1. elemental silicon, Au-F pair (Au(Si)–Fᵢ), charge 0, spin 1, about Cs symmetry, nucleus: Si with 4 Si at 2.35 to 2.37 Å, 3.83 Å from the atom with the most spin, mean of 2 alike: PBEsol on HSE06 geometries (remark: the ground state is unsure; the isotropic part lacks core polarization) isotropic hyperfine constant a(²⁹Si) -12.3 MHz, anisotropic part b of the silicon-29 hyperfine interaction (where A∥ = a + 2b) -0.18 MHz
2. β-carborundum, carbon–silicon divacancy (VC–VSi), 3C polytype, charge -1, spin 1/2, about Cs symmetry, nucleus: Si with 4 C at 1.83 to 1.91 Å, 1.83 Å from the atom with the most spin: HSE06 hybrid DFT (remark: the isotropic part lacks core polarization) isotropic hyperfine constant a(²⁹Si) 29.6 MHz, anisotropic part b of the silicon-29 hyperfine interaction (where A∥ = a + 2b) 0.64 MHz
3. quartz (silicon dioxide) in P3₂21, No. 154, F-vacancy pair (FO–VSi), charge -2, spin 1/2, about C1 symmetry, nucleus: Si with 4 O at 1.60 to 1.65 Å, 1.6 Å from the atom with the most spin: r²SCAN on HSE06 geometries (remark: HSE06, which gave the structure, may spread the hole too far; the isotropic part lacks core polarization) isotropic hyperfine constant a(²⁹Si) 33.2 MHz, anisotropic part b of the silicon-29 hyperfine interaction (where A∥ = a + 2b) -1.75 MHz
4. β-trisilicon tetranitride, Si on the N site (SiN), charge 0, spin 1/2, on the N site with 3 Si at a mean 1.73 Å, about C3h symmetry, nucleus: Si with 3 Si at 2.12 Å, part of the defect and with the most spin: PBEsol on HSE06 geometries (remark: this charge is never the stable one; the isotropic part lacks core polarization) isotropic hyperfine constant a(²⁹Si) -67.6 MHz, anisotropic part b of the silicon-29 hyperfine interaction (where A∥ = a + 2b) -74.2 MHz
5. orthorhombic disilicon dinitride oxide in Cmc2₁, No. 36, C-C pair (CN–CN), charge +1, spin 1/2, about C1 symmetry, nucleus: Si with 1 O at 1.62 Å, 2 N at 1.71 to 1.72 Å and 1 C at 1.83 Å, 1.83 Å from the atom with the most spin: r²SCAN on HSE06 geometries (remark: this charge is never the stable one; the isotropic part lacks core polarization) isotropic hyperfine constant a(²⁹Si) 26.6 MHz, anisotropic part b of the silicon-29 hyperfine interaction (where A∥ = a + 2b) -1.03 MHz